pristine (-111) facet of m-ZrO$_2$, intact adsorbed SiHMe3, coverage 0.75 per nm² by r2SCAN on r2SCAN+rVV10 geometries (remark: at best metastable, as a reacted form is lower) → ΔE$_{vac}$ (adsorbate-covered minus adsorbate-free surface) -0.58 eV
4H-SiC, Mg–vacancy complex (MgSi–VSi), on the quasi-cubic site of Si and the quasi-cubic site of Si, net spin 0 μB at charge 0 and 1 μB at charge -1, in a metastable form at charge 0 by HISS (remark: the same atoms are lower as another defect; may be a broken-symmetry spin state; such values missed their lab check) → photon energy of vertical emission on electron capture at charge 0, if radiative 2.30 eV, E$_{opt}$ (vertical), electron photoionization to the conduction band from charge -1 3.24 eV, E$_{em}$^vert (h⁺ capture, initial q = -1) 0.44 eV, optical ionization energy (vertical) for hole detrapping from charge 0 1.38 eV